Task: estimate the rev-vdW-DF2 result for the (11-20) surface of HfZr2TiN4 (P3m1) (7.7 Å film).
Answer: work function φ 3.9 eV

Task: estimate the LDA result for a neutral hydrogen interstitial defect in SnZnO3 (R32, no. 155) (40-site supercell, all Δμ = 0 relative to the elemental phases) (remark: doubtful: it includes the strain energy of another functional's geometry).
Answer: formation enthalpy 0.4 eV

Task: estimate the HSE06 result for a neutral rhodium monovacancy (8-fold site) in Al4NiRh2Ru (P4mm, no. 99) (32-site supercell, all Δμ = 0 relative to the elemental phases) (remark: doubtful: it includes the strain energy of another functional's geometry).
Answer: formation enthalpy 3.1 eV

Q: What does HSEsol give for the (110) surface of Y4ScAg5 (P4/mmm) (9.9 Å film)?
A: The calculated bandgap is 0.0 eV.